DFT results

Q: What does r2SCAN + SOC give for rhombohedral La₇Br₁₂Cl (space group R-3, rhombohedral)?
A: The valence spin splitting is 0.00 meV, the valence spin splitting coefficient α is 0.00 eV Å, the conduction spin splitting is 0.00 meV and the conduction spin splitting coefficient α is 0.00 eV Å.

Task: estimate the r2SCAN + SOC result for LiRhP4O12 (space group C2/c).
Answer: valence spin splitting 0.00 meV, valence spin splitting coefficient α 0.00 eV Å, conduction spin splitting 0.00 meV and conduction spin splitting coefficient α 0.00 eV Å

Task: estimate the r2SCAN + SOC result for trigonal NaCsSeCl₆ (space group P312, trigonal).
Answer: valence spin splitting 6 meV and conduction spin splitting 160 meV

Task: estimate the r2SCAN + SOC result for BaHfGeO5 (space group C2/c).
Answer: valence spin splitting 0.00 meV, valence spin splitting coefficient α 0.00 eV Å, conduction spin splitting 0.00 meV and conduction spin splitting coefficient α 0.00 eV Å

Q: What does r2SCAN + SOC give for hexagonal Na₃Y₃B₄O₁₂ (space group P6₃mc, hexagonal)?
A: The valence spin splitting is 0.00 meV and the conduction spin splitting is 0.00 meV.

Q: What does r2SCAN + SOC give for tetragonal CuNa₂AsS₄ (space group I-4, tetragonal)?
A: The valence spin splitting is 0.00 meV and the conduction spin splitting is 0.00 meV.

Task: estimate the r2SCAN + SOC result for orthorhombic AuLaOSe (space group Cmme, orthorhombic).
Answer: valence spin splitting 0.00 meV, valence spin splitting coefficient α 0.00 eV Å, conduction spin splitting 0.00 meV and conduction spin splitting coefficient α 0.00 eV Å

Task: estimate the r2SCAN + SOC result for C9H7BrN2O4 (space group P21).
Answer: valence spin splitting 0.00 meV and conduction spin splitting 0.00 meV

Q: What does r2SCAN + SOC give for monoclinic Sn₂CdBaF₈ (space group P2/m, monoclinic)?
A: The valence spin splitting is 0.00 meV, the valence spin splitting coefficient α is 0.00 eV Å, the conduction spin splitting is 0.00 meV and the conduction spin splitting coefficient α is 0.00 eV Å.

Task: estimate the r2SCAN + SOC result for NaPaBr6 (space group C2/m).
Answer: valence spin splitting 0.00 meV, valence spin splitting coefficient α 0.00 eV Å, conduction spin splitting 0.00 meV and conduction spin splitting coefficient α 0.00 eV Å

Q: What does r2SCAN + SOC give for K3PtF7 (space group P4/mbm)?
A: The valence spin splitting is 0.00 meV, the valence spin splitting coefficient α is 0.00 eV Å, the conduction spin splitting is 0.00 meV and the conduction spin splitting coefficient α is 0.00 eV Å.

Q: What does r2SCAN + SOC give for monoclinic Lu₂NCl₃ (space group C2/m, monoclinic)?
A: The valence spin splitting is 0.00 meV, the valence spin splitting coefficient α is 0.00 eV Å, the conduction spin splitting is 0.00 meV and the conduction spin splitting coefficient α is 0.00 eV Å.

Q: What does r2SCAN + SOC give for NaZnGaBr4 (space group P21/m)?
A: The valence spin splitting is 0.00 meV, the valence spin splitting coefficient α is 0.00 eV Å, the conduction spin splitting is 0.00 meV and the conduction spin splitting coefficient α is 0.00 eV Å.

Task: estimate the r2SCAN + SOC result for Cs2PtBr2Cl2 (space group Pmm2).
Answer: valence spin splitting 0.00 meV, valence spin splitting coefficient α 0.06 eV Å and conduction spin splitting 0.00 meV

Task: estimate the r2SCAN + SOC result for TlPb3Br7 (space group C2/m).
Answer: valence spin splitting 0.00 meV, valence spin splitting coefficient α 0.00 eV Å, conduction spin splitting 0.00 meV and conduction spin splitting coefficient α 0.00 eV Å

Q: What does r2SCAN + SOC give for monoclinic Sn₂O₃ (space group C2/m, monoclinic)?
A: The valence spin splitting is 0.00 meV, the valence spin splitting coefficient α is 0.00 eV Å, the conduction spin splitting is 0.00 meV and the conduction spin splitting coefficient α is 0.00 eV Å.